Computed values

Formula	Space group	Theory	Density of states within about 0.2 eV of the Fermi level [states/eV per atom]	Mean Fermi velocity [10⁵ m/s]
NiCuAl	I4mm	DFT-r2SCAN	0.424	6.915